Computed values

[r2SCAN+rVV10] Pb2SnF6 in P21/m: formation energy = -2.52 eV/atom
[r²SCAN] RuOs2Ir in P-6m2, #187: volume = 13.9 Å³/atom